## BaSm2S4 in Pnma
HSE06 results
remark: 4f levels left out
calculated band-gap energy: 2.55 eV

## Li2 Na1 O6 Rh3 in C2/m
HSE06 results
calculated smallest direct band-gap energy E_g,dir: 3.27 eV
calculated fundamental gap including spin–orbit effects: 3.21 eV

## CaGeN2 in Pna21
r2SCAN results
C11: 135 GPa
C12: 148 GPa
C13: 33.3 GPa
C22: 273 GPa
C23: 119 GPa
C33: 203 GPa

## Ga3 La2 Ni4 Zn1 in P4̄m2
r2SCAN results
ΔE_f: -0.51 eV atom⁻¹

## Fe12 P7 Y2 in P6̄
r2SCAN results
density of electronic states at ε_F: 0.43 per eV per atom

## Ba1 Bi1 In1 in P3m1
r2SCAN shifted to the HSE06 gap+SOC results
long-wavelength refractive index: 5.30
high-frequency relative permittivity: 28.0
589 nm refractive index: 3.68
long-wavelength birefringence: 1.508
589 nm birefringence: 0.454
direct optical absorption onset E_onset at 1 μm⁻¹: 0.37 eV

## Cs3BaMg2Br9 in P-3m1
r2SCAN+rVV10 results
E_hull: 58 meV atom⁻¹
E_coh: 3.44 eV atom⁻¹
calculated density: 4.08 g cm⁻³

## LiBaMg2AlSi3O10F2 in P1
r2SCAN shifted to the HSE06 gap results
long-wavelength refractive index: 1.59
high-frequency relative permittivity: 2.53
589 nm refractive index: 1.60
long-wavelength birefringence: 0.012
589 nm birefringence: 0.013
ν_d: 77